First-principles data

- oxygen–rubidium neutral-atom pair in isolation, lowest-energy state found, with respect to the isolated atoms: scalar-relativistic ωB97M-V (remark: not checked against measurements) E_int at R = 0.15 Å 9846.5 eV, E_int at R = 0.2 Å 5728.7 eV, E_int at R = 0.25 Å 3690.5 eV, E_int at R = 0.3 Å 2442.4 eV, E_int at R = 0.35 Å 1665.7 eV, E_int at R = 0.4 Å 1171.8 eV
- the reaction AlO* → Al* + O* on Mo(110): optB88-vdW//rev-vdW-DF2 (remark: this method puts whole depositions too far uphill) reaction energy with each species adsorbed separately -0.26 eV
- gas-phase reaction AlMe3(NMe3) → AlMe3 + NMe3: a collision-limit estimate on CCSD(T)//PBE0-D3(BJ) (remark: not checked against measurements) upper limit of log10 k∞ (k∞ in s⁻¹) at 200 °C 5.7, upper limit of log10 k∞ (k∞ in s⁻¹) at 300 °C 7.9, upper limit of log10 k∞ (k∞ in s⁻¹) at 400 °C 9.4
- single Cu adatom at a B-type step on Cu(111) with Mn in every other edge site: DFT (PBEsol) (remark: the same calculation in r2SCAN+rVV10 missed its lab check on metal adatoms; the added element's arrangement is assumed) E_ads(step foot) relative to the gas-phase atom (negative = exothermic) -3.781 eV